Calculated properties

When ordered RbCl0.8I0.2 (space group P4/mmm) (pressure: 1 GPa) is calculated with MACE-MPA-0 (machine-learned potential), the lowest optical-branch frequency at the BZ center (negative for an imaginary mode) is -58.60 cm^-1.
When Cd2Hg2S3Se (space group P3m1) ((10-10) in-plane biaxial strain of +1%) is calculated with DFT (PBE), the lowest optical-branch frequency at the BZ center (negative for an imaginary mode) is 23.92 cm^-1.
We ran SevenNet-l3i5 (machine-learned potential) on Al3PAsSb (space group P3m1) and found that its lowest optical-branch frequency at the BZ center (negative for an imaginary mode) is 58.35 cm^-1.
When MgV2O6 (magnesium metavanadate) (space group C2/m) (pressure: 2 GPa) is calculated with DFT (PBEsol), the lowest optical-branch frequency at the BZ center (negative for an imaginary mode) is 175.6 cm^-1, the average high-frequency dielectric constant is 5.588 and the directionally averaged long-wavelength refractive index is 2.364.
We ran BLYP+D3(BJ) on Na4H3F (space group P4/mmm) (+2.25% shear strain between [110] and [001]) and found that its lowest optical-branch frequency at the BZ center (negative for an imaginary mode) is 112.5 cm^-1.
When In2Ga3AlN6 (space group Pm) is calculated with GFN1-xTB (tight binding), the lowest optical-branch frequency at the BZ center (negative for an imaginary mode) is 65.89 cm^-1.
We ran MACE-MPA-0 (machine-learned potential) on cubic Pb2LuNbO6 and found that its lowest optical-branch frequency at the BZ center (negative for an imaginary mode) is -176.2 cm^-1.
When MgAs2TiS6 (space group R3) is calculated with DFT (PBEsol), the lowest optical-branch frequency at the BZ center (negative for an imaginary mode) is 77.07 cm^-1.
We ran PET-OMat-S (machine-learned potential) on Pd2MgNiO4 (space group C2/m) and found that its lowest optical-branch frequency at the BZ center (negative for an imaginary mode) is 102.7 cm^-1.
When PtHg2 (space group P4/mmm) (-1.5% uniaxial strain along [110]) is calculated with DFT (PBEsol), the lowest optical-branch frequency at the BZ center (negative for an imaginary mode) is 50.32 cm^-1.
When BeBr2 (beryllium bromide) (space group Ibam) is calculated with PBE+D3(BJ), the lowest optical-branch frequency at the BZ center (negative for an imaginary mode) is 49.06 cm^-1.
When Cs2AgInCl6 (cesium silver indium chloride) (space group Fm-3m) (using the Cs2AgInBr6 cell parameters) is calculated with DFT (PBE), the lowest optical-branch frequency at the BZ center (negative for an imaginary mode) is -40.54 cm^-1.